Computed values

DFT-PBE predicts that HfZr₂GeSi₂N₈ in Pm (remark: doubtful: the cell and its end members may not have kept one structure) has an energy of mixing from HfGe3Si2N8 and HfZr3Si2N8 in the Pm structure of 6.656 meV/atom.
DFT-PBE predicts that HfZrGe2Si2N8 in Pm (remark: doubtful: the cell and its end members may not have kept one structure) has an energy of mixing from HfGe3Si2N8 and HfZr3Si2N8 in the Pm structure of 11.12 meV/atom.